First-principles data

Formula; Symmetry; Functional; Result
L10 GaTi; -; r²SCAN; "average on-site force constant of Ti 155 N/m; average on-site force constant of Ga 121 N/m"
ordered ZnSn0.5Si0.5As2; I-4, tetragonal; HSE06 + SOC; Seebeck coefficient S (undoped, DOS scattering, 900 K) -700 μV K⁻¹